compound	symmetry	case	method	remark	thermopower S with 1e+18 carriers/cm³ at 900 K [μV K⁻¹]	thermopower S with 1e+19 carriers/cm³ at 900 K [μV K⁻¹]	thermopower S with 1e+20 carriers/cm³ at 900 K [μV K⁻¹]	thermopower S with 1e+21 carriers/cm³ at 900 K [μV K⁻¹]
Te3SeO8	P-1, triclinic	electron transport	HSE06 with spin–orbit coupling	-	-722	-524	-327	-141
Sr2(CN2)F2	P-3m1, trigonal	p-type transport	HSE06 with spin–orbit coupling	The holes are so heavy that they may hop rather than move in bands, which the calculation assumes	905	707	508	308